crystal  space group  functional  result
CaTiPt2Ga2  No. 164  r2SCAN  mean Bader charge (Ca) 1.45 e; mean Bader charge (Ti) 1.52 e; mean Bader charge (Pt) -1.65 e; mean Bader charge (Ga) 0.17 e
V2RhPd  No. 123  r2SCAN  electrons per atom (filled shells, V 3d) 3.8; band centre from the Fermi level (filled shells, V 3d) -1.76 eV; electrons per atom (filled shells, Rh 4d) 8.2; band centre from the Fermi level (filled shells, Rh 4d) -3.30 eV; electrons per atom (filled shells, Pd 4d) 9.2; band centre from the Fermi level (filled shells, Pd 4d) -3.81 eV
NiCuZn  I4mm  r2SCAN  absorption of a small sphere in water (400 to 700 nm) 20 μm²/μm³; absorption of a small sphere in water (700 to 1350 nm) 4.6 μm²/μm³
LaTiSiO5  No. 15  r2SCAN+U  largest spin moment within a sphere 0.66 μB; best other order less best altermagnet -0.6 meV per magnetic atom
Al2(SeO4)3  No. 60  r2SCAN  nearest neighbours (Se–O) 1.62 Å; nearest neighbours (Al–O) 1.88 Å
NaCaBi  No. 189  r2SCAN+rVV10  electron density of states mass 0.10 m_e; effective density of conduction states at 300 K 8.1e+17 per cm³; distance to the next conduction band 0.60 eV; hole mass 0.41 m_e; hole density of states mass 0.70 m_e; effective density of valence states at 300 K 1.5e+19 per cm³
Na14Cd2O9  No. 147  r2SCAN  bulk modulus 56 GPa
Na2MnI2Cl2  C2/m  r2SCAN+U+rVV10 shifted to the HSE06 gap  refractive index at long wavelengths 1.85; electronic permittivity 3.41; refractive index at 589 nm 1.89; birefringence at long wavelengths 0.080; birefringence at 589 nm 0.095; Abbe number 27
CaLa6Te8  Fm-3m  r2SCAN+rVV10  absorption of a small sphere in water (400 to 700 nm) 6.3 μm²/μm³; absorption of a small sphere in water (700 to 1350 nm) 19 μm²/μm³
Cs2Ag2USe4  No. 12  HSE06  computed band gap 1.98 eV
K2Pd3US6  No. 69  r2SCAN  mean Bader charge (K) 0.86 e; mean Bader charge (Pd) 0.28 e; mean Bader charge (U) 2.08 e; mean Bader charge (S) -0.77 e
C15H7NO3S  No. 2  r2SCAN+rVV10  mean Bader basin volume (C) 10.7 Å³; mean Bader basin volume (H) 5.9 Å³; mean Bader basin volume (O) 17.2 Å³; mean Bader basin volume (N) 7.5 Å³; mean Bader basin volume (S) 22.0 Å³